[LDA] KO3Cl phase II [R3m], (11-20) surface, 17.1 Å film (remark: doubtful: it includes the strain energy of another functional's geometry): E_surf = 0.37 J/m^2
[r2SCAN] RbAsF6 [R-3], (11-20) surface, 7.6 Å film: E_surf = 0.12 J/m^2
[AM05] Au2Ni3Sn2(001) [C2/m], 5.0 Å film (remark: doubtful: it includes the strain energy of another functional's geometry): E_surf = 1.15 J/m^2
[LDA] ZrO2 [Pca21], (010) surface, 10.2 Å film (remark: doubtful: it includes the strain energy of another functional's geometry): E_surf = 2.01 J/m^2; vs measured: ZrO2 (amorphous): mean surface energy = 0.7 J/m² (surface enthalpy, derived from calorimetric data)
[PBEsol] CaMgC2N4(010) [C2/m], 8.6 Å film: E_surf = 0.60 J/m^2
[MACE-MPA-0 (machine-learned potential)] ZrTiN2O [Cc], (010) surface, 8.1 Å film: E_surf = 1.24 J/m^2
[RPBE] Mg2AsCl [R3m], (11-20) surface, 10.9 Å film (remark: doubtful: it includes the strain energy of another functional's geometry): E_surf = -0.07 J/m^2
[SCAN] rock-salt PbSe [Fm-3m], (110) surface, 11.0 Å film (remark: doubtful: it includes the strain energy of another functional's geometry): E_surf = 0.51 J/m^2